First-principles data

Formula & Symmetry & System & Theory & Remark & Result \\
\hline
WCr2Si6 & C222 & (001) surface, 19.2 Å film & PBE & doubtful & work function Φ 4.22 eV \\
WHfS2Se2 & Pm & - & optB86b-vdW & - & density of states within about 0.4 eV of the Fermi energy 0.539 states/eV per atom \\
B1 Ga5 P6 & P3m1 & neutral $\mathrm{B_{Ga}}$ (site 2 of 5), 36-atom simulation cell, with respect to the elemental phases & MACE-MPA-0 (machine-learned potential) & - & E$_{form}$ 1.24 eV \\
ordered Cd$_{0.5}$Hg$_{0.5}$Te & P-4m2 & neutral $\mathrm{Hg_{i}}$, 32-atom simulation cell, with respect to the elemental phases & PBEsol & doubtful & E$_{form}$ 1.15 eV \\